We ran r²SCAN on yttrium cobalt antimonide (YCo2Sb2) (#139) (remark: metallic, and in good metals electrons carry most of the heat) and found that its K/μ is 2.60, its longitudinal wave speed c_L is 4.58 km s⁻¹, its transverse speed of sound is 2.31 km s⁻¹, its average acoustic velocity is 2.59 km s⁻¹, its Debye temperature θ_D is 288 K and its κ_L,min is 0.71 W m⁻¹ K⁻¹.